Computed values

crystal & space group & case & functional & result \\
\hline
Ni3Ag & Pm-3m & - & rVV10 & lowest optical phonon at the zone centre (negative if imaginary) 130.8 cm⁻¹ \\
Na2LaScSeS3 & Pm & on the lattice of Na2YScSeS3 & r2SCAN & lowest optical phonon at the zone centre (negative if imaginary) 74.10 cm⁻¹; mean electronic relative permittivity 5.504; long-wavelength refractive index (mean over directions) 2.346 \\